| Formula | Case | Theory | Mg-I distance in the product between the atoms that were meant to bond [Å] |
|---|---|---|---|
| hydroxylated MgO(111), with 13.1 bridging OH per nm² | etch step *Mg + *OH + HI(g) → *Mg-I + H2O(g) (HI turning OH into H2O), 0.91 nm² cell | r²SCAN+rVV10 | 3.43 |